| Compound | Space group | Theory | Remark | Energy of mixing from Zr3CP and Hf3CP in the Cmcm structure [meV/atom] |
|---|---|---|---|---|
| Zr5HfC2P2 | Amm2, #38 | HSE06 | doubtful: it includes the strain energy of another functional's geometry | -5.599 |
| Hf3Zr3C2P2 | Cm | WC | doubtful: it includes the strain energy of another functional's geometry | 1.294 |